FeAgAl₂ [P4/mmm, #123] by r²SCAN -> V/N 13.8 Å3/atom